Computed values

An O atom (bonded to 4 In; to 3 In without the defect; 3.08 Å from the defect) at an O vacancy holding two H (charge +2; as one H on metal and a hydroxyl; the missing O was bonded to 3 In and 1 Zn; nearest metals In at 2.1 Å, In at 2.1 Å, In at 2.6 Å, Zn at 2.9 Å and In at 3.2 Å) in amorphous In-Zn oxide (In:Zn = 2:1) was studied in HSE06 on r²SCAN geometries (remark: such values missed their lab check; a learned potential made the glass), where its quadrupole coupling C_Q of ¹⁷O equals 2.41 MHz. Within HSE06 on r²SCAN geometries, an O atom (bonded to 2 In and 2 Zn at 2.01 to 2.21 Å) in amorphous In-Zn-O with In:Zn = 1:3 (defect-free, quenched sample 5) (remark: such values missed their lab check; a learned potential made the glass) is found to have a quadrupole coupling C_Q of ¹⁷O of 1.96 MHz. Within PBEsol on r²SCAN geometries, Ir_i diffusion in tetragonal Ta4N5 in I4/m (remark: not checked against measurements) is found to have a migration barrier (along [001]) of 4.83 eV, a upper bound on the migration barrier (in all three dimensions) of 4.87 eV and a solution energy at the highest saddle (against bulk Ir) of 9.16 eV. A C atom (in C6H16N, which has no bond to the surface; bonded to 3 H and C; one of 3 alike) of reacted NEt3 (turned into C6H16N (with H from the slab, with no bond to the surface)) on anatase TiO2(001) hydroxylated to 4.7 terminal OH groups/nm² (coverage 0.78 per nm²) was studied in HSE06 ΔSCF on r²SCAN+rVV10 geometries (remark: the real surface's full reconstruction is left out; other products may be lower), where its core-level C 1s binding energy (from the vacuum level of the adsorbate-free surface, calibrated to one measured line) equals 291.29 eV. Within RPBE on rescaled r²SCAN geometries, interstitial H paired with Mo substituting for Ru in hexagonal ruthenium in P63/mmc (96-site supercell, 3.31 Å apart, sharing 3 host neighbours, H beside 6 Ru) (remark: not checked against measurements) is found to have a binding energy (positive if they attract) of 0.018 eV. Within B3LYP-D4/C-PCM, the third intermediate in the aqueous cleavage of the Si-O bond of Si(OSiH3)(OH)2-OH (a cluster model of SiO2) by HF2⁻ with NH4⁺ (3 further explicit waters, etchant at 1 mol/L, its parts already together, associative path; at this point: adduct) is found to have a Si-O distance (bond to the leaving group) of 1.888 Å, a Si-F distance (new bond) of 1.707 Å and an angle between the new bond and the bond to the leaving group of 177 degrees. Within HSE06 hybrid DFT, an Al_Sn-Al_Sn pair in rutile tin dioxide in P42/mnm (charge 0, spin 1, about C1 symmetry, nucleus: O with 1 Al at 2.11 Å and 2 Sn at 2.23 to 2.26 Å, 2.78 Å from the atom with the most spin) is found to have a principal ¹⁷O hyperfine value (smallest in size) of 35.9 MHz, a principal ¹⁷O hyperfine value (middle in size) of 39.0 MHz, a principal ¹⁷O hyperfine value (largest in size) of -157 MHz and a core-polarization part of the isotropic ¹⁷O hyperfine coupling of 57.2 MHz. Within LAK ΔSCF on r²SCAN geometries, an O atom (of a hydroxyl; neighbours Ga at 1.90 Å (which has 4 O), Zn at 2.04 Å (4 O), Zn at 2.26 Å (5 O); H at 1.011 Å; 1.01 Å from the defect) at interstitial H (charge +1; as a hydroxyl; nearest metals Zn at 2.3 Å, Zn at 2.5 Å, Ga at 2.6 Å, Zn at 2.8 Å and Zn at 2.9 Å) in amorphous Ga-Zn-O with Ga:Zn = 1:2 (remark: a learned potential made the glass; without the cell's charged background, about 0.2 eV higher per unit of positive charge) is found to have a core-level O 1s binding-energy shift (relative to its element's mean in the defect-free film) of 1.18 eV. Within r²SCAN with HSE06 band edges, the O_F defect in α-aluminum fluoride (in the growth that favours it most, with chemical potentials relative to the elements of -1.1 eV for O and -2.96 eV for F) (remark: an unsure finite-size correction; not checked against measurements) is found to have a formation energy with Fermi level at valence band top (charge +2) of 0.12 eV. monoclinic HfO2, space group P21/c, doped with aluminum (12.5% of cation sites) and containing 3.12% compensating oxygen vacancies (clamped to the polar phase's (001) plane at +2% biaxial strain, in its own lowest orientation, one quasi-random Hf28Al4O62 cell) was studied in HSE06 on r²SCAN+rVV10 geometries (remark: not checked against measurements; a more distorted form of the stress-free polar phase is lower), where its highest filled level relative to the polar Pca21 film's (aligned at the anions) equals 0.09 eV and its lowest empty level relative to the polar Pca21 film's (aligned at the anions) equals -0.02 eV. A Ga atom (bonded to 5 O at 1.89 to 1.97 Å) in amorphous In-Ga-Zn oxide (In:Ga:Zn = 1:3:6) (defect-free, quenched sample 5) was studied in r2SCAN meta-GGA (remark: such values missed their lab check; a learned potential made the glass), where its quadrupole coupling C_Q of ⁷¹Ga equals -13.3 MHz and its field-gradient asymmetry η equals 0.73. monoclinic Hf0.5Zr0.5O2, space group P21/c, doped with silver (6.25% of cation sites) and containing 4.69% compensating oxygen vacancies (stress-free, one quasi-random Hf15Zr15Ag2O61 cell) was studied in r2SCAN meta-GGA (remark: not checked against measurements), where its shortest edge of the pseudocubic cell equals 5.140 Å, its middle edge of the pseudocubic cell equals 5.199 Å and its longest edge of the pseudocubic cell equals 5.328 Å.